First-principles data

compound & symmetry & method & enthalpy of formation [eV/atom] \\
\hline
Sn2CO2 & I-4m2, tetragonal & PBE+D3(BJ) & -0.48 \\